{"compound": "interstitial Li near the interface of HfO2/SiO2 on Si(001) (model 2)", "system": "2.3 Å into the amorphous SiO2 from interface 3, the second interface of SiO2 with HfO2, bonded to 2 O at charge +1", "method": "r2SCAN meta-GGA", "remark": "one site in one model; shallow levels aren't counted", "stable charge across the gap of Si [e]": 1}
{"compound": "missing O atom near the interface of an Al2SiO5 film on GaN(0001)", "system": "1.1 Å on the Al2SiO5 side of interface 2 (N-face GaN(000-1)/a-Al2SiO5), 2 Al + 1 Si coordinated site", "method": "HISS", "remark": "one site in one model; a metastable level in HSE06; a lower structure may be missing; the same calculation in HSE06 missed its lab check", "transition level above valence band of GaN (+2/+1) [eV]": 3.50}
{"compound": "an O vacancy near the interface of amorphous HfO2 on monolayer WSe2", "system": "2.0 Å into the amorphous HfO2 from interface 1, at a site bonded to 3 Hf", "method": "r2SCAN+rVV10", "remark": "one site in one model; shallow levels aren't counted; the defect moves or rebonds away from this site; includes a wider rearrangement of the stack; a lower structure may be missing", "stable charge across the gap of monolayer WSe2 [e]": 2}
{"compound": "solid InF3", "space_group": "R-3c", "system": "etch reaction InF3(s) + 3 H2O(g) → In(OH)3(g) + 3 HF(g)", "method": "ωB97M-V//r2SCAN+rVV10", "remark": "only r2SCAN+rVV10 has a lab check's verdict", "overall reaction energy per atom removed [eV]": 4.36}
{"compound": "zinc-blende CdTe", "system": "Ru(Cd) center, total magnetic moment 1 μB for q = +1 and 2 μB for q = 0, metastable configuration at q = 0", "method": "HISS + one-dimensional multiphonon theory with HSE06 coupling", "remark": "a lower electronic state was found; from an extrapolated curve; such values missed their lab check badly, and real capture can be far faster", "direct multiphonon capture cross-section at 300 K (hole capture at charge 0) [cm²]": 1.4e-14}
{"compound": "4H-SiC", "system": "Si(C)–F(C), 4H polytype, charge 0, spin 1/2, on the quasi-cubic site of C and the quasi-cubic site of C, about C1 symmetry, nucleus: C with 4 Si at 1.86 to 1.89 Å, 4.98 Å from the atom with the most spin", "method": "r2SCAN on HSE06 geometries", "remark": "in a test radical the isotropic part was over 25% off the all-electron value", "isotropic ¹³C hyperfine coupling a [MHz]": 28.0, "axial ¹³C hyperfine coupling b (A∥ = a + 2b) [MHz]": 2.10}
{"compound": "a-InGaZnO (In:Ga:Zn = 2:3:1)", "system": "In atom (bonded to 6 O; 3.06 Å from the defect) at interstitial H (charge +1; as a hydroxyl; nearest metals Ga at 2.5 Å, Zn at 2.6 Å, Zn at 2.8 Å, In at 2.9 Å and In at 2.9 Å)", "method": "LAK on r2SCAN geometries", "remark": "such values missed their lab check, which had only other elements; a learned potential made the glass", "quadrupole coupling C_Q of ¹¹⁵In [MHz]": 257}
{"compound": "third saddle point on the path by which the OH⁻ anion cleaves the Si–N bond of the silicon nitride model compound Si(OH)3-NHSiH3 in water", "system": "1 further explicit water, etchant at 1 mol/L, associative path; at this point: Si-N breaks and H transfer", "method": "ωB97M-V/SMD//B3LYP-D4", "Si-N Wiberg bond order (bond to the leaving group)": 0.29, "intrinsic atomic orbital charge on the central Si [e]": 1.84, "intrinsic atomic orbital charge on the leaving N [e]": -0.95}
{"compound": "amorphous Hf2Si2O5N2", "system": "reaction Si-N + HCl → Si-Cl + H-N of one molecule with one Si-N bond, lowest found in a search over such bonds", "method": "r2SCAN on r2SCAN+rVV10 geometries", "remark": "the same calculation in r2SCAN+rVV10 missed its lab check on reaction energies; a learned potential made the glass; the search is unsure in glasses with a metal", "reaction energy (from the free gas and the empty glass, negative if favourable) [eV]": -0.83}
{"compound": "gas-phase ligand exchange AlF3 + Si(CH3)3(N(CH3)2) → Al(N(CH3)2)F2 + SiF(CH3)3", "method": "ωB97M-V//ωB97X-D3(BJ)", "remark": "not checked against measurements", "reaction enthalpy at 298 K [kJ/mol]": -18.7, "Gibbs energy of reaction at 100 °C and 1 bar [kJ/mol]": -19.5, "Gibbs energy of reaction at 200 °C and 1 bar [kJ/mol]": -19.9, "Gibbs energy of reaction at 300 °C and 1 bar [kJ/mol]": -20.4, "Gibbs energy of reaction at 400 °C and 1 bar [kJ/mol]": -20.8}
{"compound": "N2H4(ads) → 2 NH2(ads) on Ir(111) with 7.8 preadsorbed Cl atoms per nm²", "system": "periodic surface cell of 1.03 square nanometres", "method": "harmonic transition-state theory on r2SCAN+rVV10//rev-vdW-DF2", "remark": "the same calculation in rev-vdW-DF2 missed its lab check on clean surfaces' barriers; the layer rearranges into a higher form than its reference, and a lower one may exist; the search may have missed a lower arrangement of the layer; the saddle is mainly another motion than the bond's breaking", "log10 of the forward rate constant in s⁻¹ (200 °C)": 2.1, "log10 of the forward rate constant in s⁻¹ (300 °C)": 4.3, "log10 of the forward rate constant in s⁻¹ (400 °C)": 5.9, "log10 of the backward rate constant in s⁻¹ (300 °C, per site at unit coverages)": 7.4}
{"compound": "In-Ga-O in the amorphous phase (In:Ga at. ratio 1:2)", "system": "Ga atom (neighbours O at 1.84, 1.88 and 1.90 Å; H at 1.51 Å; nearest metal In at 2.85 Å; 1.51 Å from the defect) at an O vacancy holding one H (charge -1; as H on metal; the missing O was bonded to 1 In and 2 Ga; nearest metals Ga at 1.7 Å, Ga at 1.9 Å, In at 2.2 Å, In at 3.2 Å and Ga at 3.5 Å)", "method": "HSE06 on r2SCAN geometries", "remark": "such values missed their lab check; a learned potential made the glass; the structure isn't a minimum in HSE06; metals trap two of the electrons, and in HSE06 such forms are almost never as stable as charge +1", "quadrupole coupling C_Q of ⁷¹Ga [MHz]": -35.0, "field-gradient asymmetry η": 0.24}
{"compound": "zinc-blende AlP", "space_group": "F-43m", "system": "Mn on Al's site", "method": "r2SCAN with HSE06 band edges", "remark": "such peaks were too low in GaN; this method missed its lab check on levels", "emission peak if radiative (electron capture at charge 0) [eV]": 1.11}
{"compound": "Mg,Ta:Hf0.5Zr0.5O2, orthorhombic Pbcn, 6.25% Mg + 12.5% Ta on cation sites", "system": "fully relaxed, single Hf13Zr13Ta4Mg2O64 SQS", "method": "r2SCAN+rVV10", "effective coordination number of Ta": 5.7, "mean bond length of Ta [Å]": 1.986, "effective coordination number of Hf": 5.8, "mean bond length of Hf [Å]": 2.076, "effective coordination number of Zr": 5.6, "mean bond length of Zr [Å]": 2.087}
{"compound": "Ga-Zn-O in the amorphous phase (Ga:Zn at. ratio 1:5)", "system": "Zn atom (bonded to 4 O; 3.97 Å from the defect) at interstitial H (charge +1; as a hydroxyl; nearest metals Zn at 2.4 Å, Ga at 2.5 Å, Zn at 2.6 Å, Zn at 2.6 Å and Zn at 2.8 Å)", "method": "LAK on r2SCAN geometries", "remark": "such values missed their lab check; a learned potential made the glass; includes a lasting rearrangement of the glass", "quadrupole coupling C_Q of ⁶⁷Zn [MHz]": 28.1}
{"compound": "anatase TiO2 with 1 In for Ti and 1 P for Ti in 16 formula units", "system": "lowest arrangement found, stress-free, space group Pm", "method": "DFT (PBEsol)", "remark": "not checked against measurements", "lowest zone-center optical phonon (48-atom cell, no LO-TO splitting) [cm-1]": 34, "highest zone-center optical phonon (48-atom cell, no LO-TO splitting) [cm-1]": 985}
{"compound": "bare rutile SnO2(110)", "system": "ordered monolayer of the thiol C6H5F9S (R-SH → RS* + H*, R = 1H,1H,2H,2H-perfluorohexyl, H* on a surface anion), 3.11 molecules per nm², 2 per cell", "method": "BEEF-vdW on rev-vdW-DF2 geometries", "remark": "not checked against measurements; sensitive to the slab's thickness", "reaction energy per molecule (from the uncoated surface and the gas, negative if favourable) [eV]": -1.81}
{"compound": "Ga-Zn-O in the amorphous phase (Ga:Zn at. ratio 5:1)", "system": "O atom (bonded to 3 Ga at 1.83 to 1.90 Å), melt-quench model no. 4, without defects", "method": "r2SCAN with semicore states", "remark": "such values missed their lab check; a learned potential made the glass", "quadrupole coupling C_Q of ¹⁷O [MHz]": 5.60}
{"compound": "In-Ga-O in the amorphous phase (In:Ga at. ratio 1:5)", "system": "In atom (bonded to 6 O; 3.18 Å from the defect) at interstitial H (charge -1; as H on metal; nearest metals Ga at 1.6 Å, Ga at 2.3 Å, Ga at 2.4 Å, Ga at 2.9 Å and In at 3.2 Å)", "method": "r2SCAN meta-GGA", "remark": "not checked against measurements; a learned potential made the glass; usually not the lowest form at this charge; without the cell's charged background, about 0.2 eV higher per unit of positive charge; with the core hole its sign may differ", "initial-state In 1s binding-energy shift (relative to its element's mean in the defect-free film) [eV]": 0.07, "initial-state In 1s binding-energy shift (relative to the same atom without the defect) [eV]": 0.14}
{"compound": "theta-Al2O3", "system": "V(Al)–Hf(Al), charge 0, spin 1, on the Al site with 4 O at a mean 1.77 Å and the Al site with 4 O at a mean 1.77 Å, about Cs symmetry, nucleus: O with 2 Al at 1.79 to 1.89 Å, with the most spin, mean of 2 alike", "method": "r2SCAN on HSE06 geometries", "remark": "the ground state is unsure; in a test radical the isotropic part was over 25% off the all-electron value", "isotropic ¹⁷O hyperfine coupling a [MHz]": -49.8, "axial ¹⁷O hyperfine coupling b (A∥ = a + 2b) [MHz]": -59.8}
{"compound": "Mg-substituted InAlP2 (P-4m2, 6.25% of Al atoms replaced, dopant density 6.8×10²⁰ cm⁻³)", "system": "ordered alloy phase, periodic dopants in the neutral charge state, undoped r2SCAN lattice vectors, spin-orbit effects omitted", "method": "HSE06 on r2SCAN geometries", "remark": "not checked against measurements", "number of free holes per dopant": 1, "computed band gap of the undoped host [eV]": 2.267}
{"compound": "an O vacancy near the interface of amorphous HfO2 on amorphous Al2O3", "system": "1.9 Å into the amorphous HfO2 from interface 1", "method": "r2SCAN meta-GGA", "remark": "one site in one model; a metastable level in HSE06; the same calculation in HSE06 missed its lab check", "transition level above valence band of amorphous HfO2 (+1/0) [eV]": 3.24}
{"compound": "oxygen at an interstitial site near the junction of monoclinic-phase HfO2(001) and amorphous SiO2", "system": "0.1 Å deep in the amorphous SiO2 measured from interface #2, number of Si bonds 2 for charge 0 e and 2 for charge -2 e", "method": "r2SCAN meta-GGA", "remark": "one site in one model; includes a wider rearrangement of the stack; the defect moves or rebonds away from this site; its depth differs with its charge; the same calculation in HSE06 missed its lab check", "effective correlation energy U (charge -1) [eV]": -1.92}
{"compound": "alpha-cristobalite SiO2 (101) surface carrying 4.9 × 10¹⁴ single silanols/cm²", "system": "band of the symmetric C-H stretch of CH3 bonded to C (2 modes per cell) at the reacting site after the step O-H* + Hf(MeCp)2Me(OMe) → O-Hf(MeCp)2Me* + MeOH, slab model with a cell area of 1.6 nm²", "method": "r2SCAN+rVV10", "remark": "the product may have lower forms", "mean length of the stretching bonds [Å]": 1.094, "Cartesian force constant between the bond's two atoms (along the bond) [eV/Å²]": 29.6}
{"compound": "bare GaAs(110)", "system": "recoil ejection of Ga from the surface, kick along the outward normal to the Ga atom, which has 3 Ga-As bonds to the surface and lies 0.66 Å below the highest atom, 1.35 nm² cell at 0 K", "method": "r2SCAN molecular dynamics", "remark": "not checked against measurements", "threshold recoil energy [eV]": 6.27, "ratio of the threshold recoil energy to the frozen-atom removal energy": 1.09}
{"compound": "rutile (TiO2)", "system": "H(i)–Al(Ti), charge -1, spin 1/2, about C1 symmetry, nucleus: Ti with 6 O at 1.87 to 2.05 Å, 2.89 Å from the atom with the most spin", "method": "DD-PBE0 on HSE06 geometries", "remark": "hardly checked against measurements for such a metal; the orbital term is left out, and may be large", "axial ⁴⁷Ti hyperfine coupling b (A∥ = a + 2b) [MHz]": -1.33}
{"compound": "wurtzite AlN", "space_group": "P63mc", "system": "Cr on Al's site, charge 0, spin 3/2, about Cs symmetry, nucleus: N with 3 Al at 1.89 Å and 1 Cr at 1.97 Å, 1.97 Å from the atom with the most spin", "method": "HSE06 hybrid DFT", "isotropic ¹⁴N hyperfine coupling a [MHz]": -3.13, "axial ¹⁴N hyperfine coupling b (A∥ = a + 2b) [MHz]": -0.85, "quadrupole coupling eQVzz/h of ¹⁴N [MHz]": 0.69, "field-gradient asymmetry η": 0.31, "net spin on the atom (in its Voronoi cell) [electrons]": 0.009, "net s spin on the atom (in its PAW sphere) [electrons]": -0.004}
{"compound": "Bi(C3H4N2)2(H2O)6³⁺ (aq)", "system": "dodecahedral, singlet, ligand bound by 2 ring N, protonated at ring N ×2; ligand, in any protonation state: imidazole", "method": "B3LYP-D4/C-PCM with no outer waters", "bond length from Bi to the ligand's ring N [Å]": 2.373, "shortest bond length from Bi to water [Å]": 2.514, "longest bond length from Bi to water [Å]": 2.718}
{"compound": "SiH4 adsorbed on the (110) face of molybdenum already covered with 2.3 cyclopentadienyl ligands per square nanometer", "system": "periodic surface cell of 1.75 square nanometres", "method": "optB88-vdW//rev-vdW-DF2", "remark": "the same calculation in rev-vdW-DF2 missed its lab check on clean surfaces; an adsorbed state may be short-lived; it may split as it lands", "adsorption energy (negative if bound) [eV]": -2.32}
{"compound": "monoclinic ZrO2", "system": "V(O)–Ta(Zr), charge 0, spin 1/2, on the O site with 4 Zr at a mean 2.21 Å, about C1 symmetry, nucleus: Ta with 6 O at 2.03 to 2.22 Å, part of the defect and with the most spin", "method": "DD-PBE0 on HSE06 geometries", "net spin on the atom (in its Voronoi cell) [electrons]": 0.594}
{"compound": "gas-phase ion-pair formation e⁻ + HfCl(NMe2)3 → HfCl(NMe2)2⁻ + NMe2⁺ (rearranged) + e⁻", "method": "r2SCAN-D4//ωB97X-D3(BJ)", "remark": "not checked against measurements", "thermochemical threshold energy at 0 K [eV]": 9.65}
{"compound": "Nb in place of one Co atom 0.9 Å below the Co/Si-terminated CoSi(100) surface", "method": "BEEF-vdW on rescaled rev-vdW-DF2 geometries", "remark": "the same calculation in rev-vdW-DF2 missed its lab check on pure metals", "segregation energy (from the like site 4.3 Å deep, negative if this site is favored) [eV]": -1.57}